Computed values

r²SCAN+rVV10 gives Pnma CaTiO₃(001) grown on Pnma GdAlO₃(100), coincidence cell 4 a work of separation (WoS) of 3.23 J/m², a shortest interfacial contact distance of 1.90 Å and an interface dipole (ID) of -0.288 eV.
r²SCAN+rVV10 predicts that Fm-3m Ir(110) on Im-3m W(110) has a work of separation (WoS) of 6.19 J/m², a shortest interfacial contact distance of 2.53 Å and a work function of Ir minus that of W of 0.0215 eV.
r²SCAN+rVV10 predicts that Pm-3m TbZn(100) grown on Fm-3m CaS(100) (remark: this method failed a lab check: work of separation) has a work of separation (WoS) of 0.940 J/m².
r²SCAN+rVV10 predicts that Fm-3m TiN(100) grown on P-3m1 Ta₂C(01-11) has a work of separation (WoS) of 2.76 J/m², a shortest interfacial contact distance of 2.20 Å and a work function of TiN minus that of Ta₂C of -1.74 eV.